Calculated properties

- OH- and H-passivated Si(100)-(2×1) with one of each on every dimer and the OH groups lined up on a single side of the row, reaction MoO2Cl2 → MoOCl2(H)* + O* (in which the surface's Si-Si bond parts, with what it took from the surface in brackets), 1.18 nm² surface unit cell, gas-phase pressure of 10 Pa: transition-state theory on rev-vdW-DF2//r2SCAN+rVV10 (remark: this method missed its lab check on sticking probabilities; other bonds change too; with estimated vibrations) common logarithm of the net per-site reaction rate in s⁻¹ at 150 °C, competition from other reactions ignored -6.0, common logarithm of the net per-site reaction rate in s⁻¹ at 250 °C, competition from other reactions ignored -5.1, common logarithm of the net per-site reaction rate in s⁻¹ at 350 °C, competition from other reactions ignored -4.5, common logarithm of the net per-site reaction rate in s⁻¹ at 450 °C, competition from other reactions ignored -4.0
- pristine Cu(111), reaction Hf(MeCp)2Me(OMe) → Hf(MeCp)2(OMe)* + Me* (Hf(MeCp)2Me(OMe) = methoxo(methyl)bis(methylcyclopentadienyl)hafnium) at a full inhibitor layer of pyridine (bound by pyridine → C5H4N* + ½ H2; 4.7 per nm²), less one molecule per cell,, 1.48 nm² surface unit cell, gas-phase pressure of 10 Pa: transition-state theory on r2SCAN+rVV10 (remark: not checked against measurements; a product has no bond to the surface, and might desorb; no saddle was found; the product can fall back, so it assumes a further step that takes 1 s; the products lie above the transition state; with estimated vibrations) common logarithm of the net per-site reaction rate in s⁻¹ at 150 °C, competition from other reactions ignored -18.8, common logarithm of the net per-site reaction rate in s⁻¹ at 250 °C, competition from other reactions ignored -18.2, common logarithm of the net per-site reaction rate in s⁻¹ at 350 °C, competition from other reactions ignored -17.7
- pristine Ru(0001), reaction Ru(EtCp)2 → C14H17Ru* + H* (by C-H scission; Ru(EtCp)2 = bis(ethylcyclopentadienyl)ruthenium) at a full inhibitor layer of butanethiol (bound by BuSH → C4H9S* + ½ H2; 5.7 per nm²), less one molecule per cell,, 1.57 nm² surface unit cell, gas-phase pressure of 10 Pa: transition-state theory on optB88-vdW//r2SCAN+rVV10 (remark: not checked against measurements; an unconfirmed saddle; assumes that the H is carried off; with estimated vibrations) common logarithm of the net per-site reaction rate in s⁻¹ at 150 °C, competition from other reactions ignored -2.0, common logarithm of the net per-site reaction rate in s⁻¹ at 250 °C, competition from other reactions ignored -1.9, common logarithm of the net per-site reaction rate in s⁻¹ at 350 °C, competition from other reactions ignored -1.8
- pristine Mo(110), reaction [C4H9S]* + Mo(NtBu)2(NMe2)2 → NMe2* + [C4H9S]Mo(NtBu)2(NMe2) (Mo(NtBu)2(NMe2)2 = bis(tert-butylimido)bis(dimethylamido)molybdenum) at a full inhibitor layer of butanethiol (bound by BuSH → C4H9S* + ½ H2; 5.9 per nm²), 1.54 nm² surface unit cell, gas-phase pressure of 10 Pa: transition-state theory on optB88-vdW//r2SCAN+rVV10 (remark: not checked against measurements; a surface atom is drawn up, over an unknown barrier; an inhibitor lifts off the surface, over an unknown barrier; from a constrained structure, not a true saddle; the final products' energy is unknown; with estimated vibrations) common logarithm of the net per-site reaction rate in s⁻¹ at 150 °C, competition from other reactions ignored -93.6, common logarithm of the net per-site reaction rate in s⁻¹ at 250 °C, competition from other reactions ignored -76.9, common logarithm of the net per-site reaction rate in s⁻¹ at 350 °C, competition from other reactions ignored -65.6
- amorphous Ta2O5 with 4.7 OH per nm², reaction O-H* + HfCl4 → O-HfCl3* + HCl at a full inhibitor layer of butanethiol (bound by BuSH + OH* → C4H9S* + H2O; 3.1 per nm²), 1.27 nm² cell, gas at 10 Pa: transition-state theory on r2SCAN+rVV10 (remark: not checked against measurements; an unconfirmed saddle; one patch of a glass that a learned potential made; the slab has a lower form; with estimated vibrations) common logarithm of the net per-site reaction rate in s⁻¹ at 150 °C, competition from other reactions ignored 2.9, common logarithm of the net per-site reaction rate in s⁻¹ at 250 °C, competition from other reactions ignored 4.0, common logarithm of the net per-site reaction rate in s⁻¹ at 350 °C, competition from other reactions ignored 4.0
- a-HfO2 (6.7 OH/nm²), reaction O-H* + Hf(MeCp)2Me(OMe) → O-Hf(MeCp)2Me* + MeOH (Hf(MeCp)2Me(OMe) = methoxo(methyl)bis(methylcyclopentadienyl)hafnium) at a full inhibitor layer of bis(dimethylamino)dimethylsilane (bound by SiMe2(NMe2)2 + H* → SiC4H12N* + C2H7N; 1.7 per nm²), 1.19 nm² surface unit cell, gas-phase pressure of 10 Pa: transition-state theory on rev-vdW-DF2//r2SCAN+rVV10 (remark: not checked against measurements; a product has no bond to the surface, and might desorb; a surface atom is drawn up, over an unknown barrier; from a constrained structure, not a true saddle; one patch of a glass that a learned potential made; with estimated vibrations) common logarithm of the net per-site reaction rate in s⁻¹ at 150 °C, competition from other reactions ignored -21.5, common logarithm of the net per-site reaction rate in s⁻¹ at 250 °C, competition from other reactions ignored -18.2, common logarithm of the net per-site reaction rate in s⁻¹ at 350 °C, competition from other reactions ignored -15.9
- a-SiO2 (4.1 OH/nm²), reaction O-H* + WCl5 → O-WCl4* + HCl at a full inhibitor layer of bis(dimethylamino)dimethylsilane (bound by SiMe2(NMe2)2 + H* → SiC4H12N* + C2H7N; 2.1 per nm²), 1.45 nm² surface unit cell, gas-phase pressure of 10 Pa: transition-state theory on r2SCAN+rVV10 (remark: not checked against measurements; an unconfirmed saddle; one patch of a glass that a learned potential made; the slab has a lower form; with estimated vibrations) common logarithm of the net per-site reaction rate in s⁻¹ at 250 °C, competition from other reactions ignored -1.1, common logarithm of the net per-site reaction rate in s⁻¹ at 400 °C, competition from other reactions ignored -0.9, common logarithm of the net per-site reaction rate in s⁻¹ at 550 °C, competition from other reactions ignored -0.7
- bare W(110), reaction Mo(MeCp)(CO)2(NO) → O* + C8H7MoNO2* (Mo(MeCp)(CO)2(NO) = dicarbonyl(methylcyclopentadienyl)(nitrosyl)molybdenum) at a full inhibitor layer of (dimethylamino)trimethylsilane (bound by SiMe3(NMe2) → SiC5H14N* + ½ H2; 2.0 per nm²), 1.48 nm² cell, gas at 10 Pa: transition-state theory on rev-vdW-DF2//r2SCAN+rVV10 (remark: not checked against measurements; from a constrained structure, not a true saddle; the inhibitors move aside, over an unknown barrier; the top may be a constrained point on the way into the layer; with estimated vibrations) common logarithm of the net per-site reaction rate in s⁻¹ at 150 °C, competition from other reactions ignored -6.5, common logarithm of the net per-site reaction rate in s⁻¹ at 250 °C, competition from other reactions ignored -6.2, common logarithm of the net per-site reaction rate in s⁻¹ at 350 °C, competition from other reactions ignored -5.9
- bare C54-TiSi2(001), reaction C5H13O2Si* → C3H7* + C2H6O2Si* at a full inhibitor layer of trimethoxy(propyl)silane (bound by Si(nPr)(OMe)3 → SiC5H13O2* + CH3O*; 1.3 per nm²), 1.57 nm² cell: transition-state theory on optB88-vdW//r2SCAN+rVV10 (remark: r2SCAN+rVV10 missed its lab check on layers' densities and losses; other bonds change too; the product can fall back, so it assumes a further step that takes 1 s; the products may lie far above their lowest places; the slab has a lower form) common logarithm of the net per-site reaction rate in s⁻¹ at 150 °C, competition from other reactions ignored -10.3, common logarithm of the net per-site reaction rate in s⁻¹ at 250 °C, competition from other reactions ignored -8.3, common logarithm of the net per-site reaction rate in s⁻¹ at 350 °C, competition from other reactions ignored -7.0, common logarithm of the net per-site reaction rate in s⁻¹ at 450 °C, competition from other reactions ignored -6.0
- clean TiN(100) surface, reaction Hacac → acac* + H* (by O-H scission, with the H going to the surface's N; Hacac = acetylacetone (enol)), 1.16 nm² surface unit cell, gas-phase pressure of 10 Pa: transition-state theory on rev-vdW-DF2//r2SCAN+rVV10 (remark: this method missed its lab check on sticking probabilities; a structure isn't fully relaxed; the product can fall back, so it assumes a further step that takes 1 s) common logarithm of the net per-site reaction rate in s⁻¹ at 150 °C, competition from other reactions ignored -4.0, common logarithm of the net per-site reaction rate in s⁻¹ at 250 °C, competition from other reactions ignored -3.2, common logarithm of the net per-site reaction rate in s⁻¹ at 350 °C, competition from other reactions ignored -4.6, common logarithm of the net per-site reaction rate in s⁻¹ at 450 °C, competition from other reactions ignored -5.9
- Cu2O(100) with 5.6 bridging OH/nm² (model of native copper oxide), reaction [C2H3O2]* + Hf(NMe2)4 → NMe2* + [C2H3O2]Hf(NMe2)3* (Hf(NMe2)4 = tetrakis(dimethylamido)hafnium) at a full inhibitor layer of acetic acid (bound by AcOH + OH* → C2H3O2* + H2O; 5.6 per nm²), 1.43 nm² surface unit cell, gas-phase pressure of 10 Pa: transition-state theory on optB88-vdW//r2SCAN+rVV10 (remark: not checked against measurements; an unconfirmed saddle; in the adsorbed product the ligand only bridges to the surface; the product can fall back, so it assumes a further step that takes 1 s; with estimated vibrations) common logarithm of the net per-site reaction rate in s⁻¹ at 150 °C, competition from other reactions ignored -18.9, common logarithm of the net per-site reaction rate in s⁻¹ at 250 °C, competition from other reactions ignored -19.0, common logarithm of the net per-site reaction rate in s⁻¹ at 350 °C, competition from other reactions ignored -19.1
- a-Si3N4 surface bearing 4.3 NH2 groups and 4.3 NH groups per nm², reaction HexSH → C6H13S* + H* (by S-H scission, opening one of the surface's Si-N bonds; HexSH = hexanethiol), 1.16 nm² surface unit cell, gas-phase pressure of 10 Pa: transition-state theory on r2SCAN+rVV10 (remark: this method missed its lab check on sticking probabilities; its edge-sharing tetrahedra may be unusually reactive; one patch of a glass that a learned potential made; the product can fall back, so it assumes a further step that takes 1 s; the slab has a lower form; with estimated vibrations) common logarithm of the net per-site reaction rate in s⁻¹ at 150 °C, competition from other reactions ignored -5.9, common logarithm of the net per-site reaction rate in s⁻¹ at 250 °C, competition from other reactions ignored -7.7, common logarithm of the net per-site reaction rate in s⁻¹ at 350 °C, competition from other reactions ignored -8.9, common logarithm of the net per-site reaction rate in s⁻¹ at 450 °C, competition from other reactions ignored -9.8
- amorphous Al2O3 with 7.2 OH per nm², reaction [C5H5N]* + Mo(CO)6 → [C5H5N]Mo(CO)5* + CO at a full inhibitor layer of pyridine (bound by pyridine → pyridine*; 0.9 per nm²), 1.11 nm² cell, gas at 10 Pa: transition-state theory on HSE06-D3(BJ)//r2SCAN+rVV10 (remark: not checked against measurements; a product has no bond to the surface, and might desorb; from a constrained structure, not a true saddle; one patch of a glass that a learned potential made; other bonds change too; the slab has a lower form; with estimated vibrations) common logarithm of the net per-site reaction rate in s⁻¹ at 150 °C, competition from other reactions ignored -18.5, common logarithm of the net per-site reaction rate in s⁻¹ at 250 °C, competition from other reactions ignored -15.0, common logarithm of the net per-site reaction rate in s⁻¹ at 350 °C, competition from other reactions ignored -12.6
- hydroxylated monoclinic ZrO2(-111), with 4.5 bridging OH per nm², reaction RuCpEt(CO)2 → Ru(C5H5)Et(CO)* + CO (RuCpEt(CO)2 = dicarbonyl(cyclopentadienyl)(ethyl)ruthenium), 1.33 nm² cell, gas at 10 Pa: transition-state theory on HSE06-D3(BJ)//r2SCAN+rVV10 (remark: r2SCAN+rVV10 missed its lab check on sticking probabilities; with estimated vibrations) common logarithm of the net per-site reaction rate in s⁻¹ at 150 °C, competition from other reactions ignored -12.9, common logarithm of the net per-site reaction rate in s⁻¹ at 250 °C, competition from other reactions ignored -10.7, common logarithm of the net per-site reaction rate in s⁻¹ at 350 °C, competition from other reactions ignored -9.1, common logarithm of the net per-site reaction rate in s⁻¹ at 450 °C, competition from other reactions ignored -8.0
- wurtzite-type CoO(0001) surface with a bridging OH coverage of 5.7 nm⁻² (model of the native oxide of Co), reaction Ru(tmm)(CO)3 → Ru(tmm)(CO)2* + CO (Ru(tmm)(CO)3 = tricarbonyl(trimethylenemethane)ruthenium) at a full inhibitor layer of acetic acid (bound by AcOH + OH* → C2H3O2* + H2O; 5.7 per nm²), 1.40 nm² surface unit cell, gas-phase pressure of 10 Pa: transition-state theory on HSE06-D3(BJ)//r2SCAN+rVV10 (remark: not checked against measurements; from a constrained structure, not a true saddle; the final products' energy is unknown; with estimated vibrations) common logarithm of the net per-site reaction rate in s⁻¹ at 150 °C, competition from other reactions ignored -73.4, common logarithm of the net per-site reaction rate in s⁻¹ at 250 °C, competition from other reactions ignored -59.5, common logarithm of the net per-site reaction rate in s⁻¹ at 350 °C, competition from other reactions ignored -50.0
- amorphous TiO2 with 4.1 OH per nm², reaction C2H3O2* + H2 → AcOH + H* at a full inhibitor layer of acetic acid (bound by AcOH + OH* → C2H3O2* + H2O; 4.1 per nm²), 1.46 nm² cell, gas at 10 Pa: transition-state theory on r2SCAN+rVV10 (remark: this method missed its lab check on layers' densities and losses; a higher saddle may lie on the way; one patch of a glass that a learned potential made; the loss may only thin the layer) common logarithm of the net per-site reaction rate in s⁻¹ at 150 °C, competition from other reactions ignored -20.2, common logarithm of the net per-site reaction rate in s⁻¹ at 250 °C, competition from other reactions ignored -14.8, common logarithm of the net per-site reaction rate in s⁻¹ at 350 °C, competition from other reactions ignored -11.2, common logarithm of the net per-site reaction rate in s⁻¹ at 450 °C, competition from other reactions ignored -8.8